DFT results

amorphous ternary oxide containing gallium and zinc in a mole ratio of 1 to 5, Ga atom (bonded to 5 O; to 4 O without the defect; 3.72 Å from the defect) at an O vacancy holding two H (charge 0; as two H on metals; the missing O was bonded to 1 Ga and 3 Zn; nearest metals Zn at 1.6 Å, Ga at 2.0 Å, Zn at 2.2 Å, Zn at 2.3 Å and Ga at 3.3 Å) by LAK on r2SCAN geometries (remark: such values missed their lab check; a learned potential made the glass) → ⁷¹Ga quadrupole coupling constant (C_Q) 8.3 MHz
c-diindium trioxide, Ga$_{\mathrm{In}}$-Ga$_{\mathrm{In}}$ pair, charge +1, spin 1/2, on the In site with 6 O at a mean 2.18 Å and the In site with 6 O at a mean 2.19 Å, about C1 symmetry, nucleus: In with 6 O at 2.09 to 2.32 Å, 4.85 Å from the atom with the most spin by r2SCAN on HSE06 geometries (remark: the isotropic part lacks core polarization) → Fermi contact hyperfine parameter a of ¹¹⁵In -40.1 MHz, ¹¹⁵In anisotropic HF coupling A$_{aniso}$ (A∥ = A$_{iso}$ + 2A_aniso) 1.40 MHz
initially adsorbate-free Al(110) slab with O added at an areal density of 4.4 nm⁻², recoil ejection of AlO from the surface, recoil of 11.85 eV along the outward normal given to the entire AlO group with the ligands it shares with neighbours, 1 Al–Al, 3 Al–O and 1 O–Al bonds to the surface, Al 0.94 Å beneath the top atom, cell area 0.90 nm², 0 K, one trajectory, leaving fragment counted as the kicked atoms and ligands that stayed on, excluding any that detached by r2SCAN molecular dynamics → kinetic energy of the departing fragment along the surface normal at t = 7.54 fs 10.09 eV, kinetic energy of the departing fragment along the surface normal at t = 16.08 fs 6.93 eV, kinetic energy of the departing fragment along the surface normal at t = 26.17 fs 4.04 eV, kinetic energy of the departing fragment along the surface normal at t = 40.06 fs 1.85 eV, kinetic energy of the departing fragment along the surface normal at t = 62.56 fs 0.50 eV, kinetic energy of the departing fragment along the surface normal at t = 83.57 fs 1.44 eV
Mo(110)/amorphous Al$_{2}$O$_{3}$/Mo(110) with an excess of 6.2 O atoms nm⁻², O atom (bonded to 2 Al at 1.81 to 1.84 Å and 1 Mo at 2.16 Å; 2.7 Å from the defect's centre; 1.9 Å into the amorphous Al2O3 from the electrode's outer plane) at interstitial O (1.1 Å outside the electrode's outer plane) in a stack by r2SCAN ΔSCF (remark: atoms' shifts narrowly missed their lab check; one small model of the interface; the stack has a lower, rebuilt form; the oxide's binding energies are probably too high) → Fermi-level-referenced O 1s binding energy (calibrated with one measured line) 530.44 eV
amorphous hydrogenated silicon carbide (a-SiC:H) containing 42 at.% hydrogen (Si$_{40}$C$_{44}$H$_{60}$ model), reaction Si-Si + H2S → Si-SH + H-Si of one molecule with one Si-Si bond, one 2.4 Å bond screened for low saddle-point energy, nearest neighbours 3 C plus 1 Si for the attacked Si and 3 C plus 1 Si for the leaving Si, whose remaining bonds lie 96°, 101° and 118° from this one by r2SCAN on r2SCAN+rVV10 geometries (remark: barely checked against measurements; the glass is a bond-switching model; other bonds change too; probably about 0.2 eV too low, to judge by coupled cluster on molecules) → energy of the transition state with respect to the separated reactants (free molecule and glass) 1.25 eV, barrier to reaction from the molecule's energetically most favourable state beside the bond 1.20 eV
amorphous In-Ga-Zn oxide (In:Ga:Zn = 1:1:4), O atom (bonded to 1 In and 3 Zn; 3.35 Å from the defect) at an O vacancy (charge 0; the missing O was bonded to 4 Zn; nearest metals Zn at 1.6 Å, Zn at 1.7 Å, Zn at 1.8 Å, Zn at 1.8 Å and Ga at 3.5 Å) by r2SCAN meta-GGA (remark: not checked against measurements; a learned potential made the glass; with the core hole its sign may differ) → O 1s BE shift (initial state only) vs. mean O BE of the defect-free film -0.10 eV, O 1s binding energy shift in the initial-state approximation, relative to the same atom without the defect -0.02 eV
β-Si3N4(0001) with 6.0 NH2 and 6.0 NH per nm², band of the antisymmetric C-H stretch of CH3 bonded to N (the lower in wavenumber of 2 such; 4 modes per cell) at the reacting site before the step N-Hf(NH2)(NMe2)2* + NH3 → N-Hf(NH2)2(NMe2)* + HNMe2 (earlier: Hf(NMe2)4 binds at N-H and loses NMe2 as HNMe2, then NH3 replaces the grafted group's NMe2 with NH2, releasing HNMe2), 1.5 nm² cell by rev-vdW-DF2 (remark: such values missed their lab check in r2SCAN+rVV10) → intensity-weighted band center in the harmonic approximation 2851 cm⁻¹
Al(CH$_{3}$)$_{3}$Br* → Al(CH$_{3}$)$_{2}$Br* + CH$_{3}$* step on Al-terminated D0₂₃ ZrAl$_{3}$(110) by harmonic transition-state theory on r2SCAN+rVV10//rev-vdW-DF2 (remark: the same calculation in rev-vdW-DF2 missed its lab check on barriers; further bonds break past the saddle) → log10 of the forward rate coefficient in s⁻¹ at 200 °C 8.0, log10 of the forward rate coefficient in s⁻¹ at 300 °C 8.7, log10 of the forward rate coefficient in s⁻¹ at 400 °C 9.2, base-10 logarithm of the per-site reverse rate constant in s⁻¹ at 300 °C and unit coverages 3.2